First-principles data

* Ge1 Sn3 in P4̄m2: r2SCAN (remark: metallic, and in good metals electrons carry most of the heat; the lattice part leaves out scattering by electrons, so may be too high) κe at 300 K (Wiedemann–Franz, PBEsol+SOC) 32.00 W/m·K, average lattice thermal conductivity at 300 K 18.27 W/m·K, κL (⊥ c, 300 K) 18.37 W/m·K, phonon thermal conductivity along the c-axis at 300 K 18.07 W/m·K, average lattice thermal conductivity of the isotopically pure crystal at 300 K 19.30 W/m·K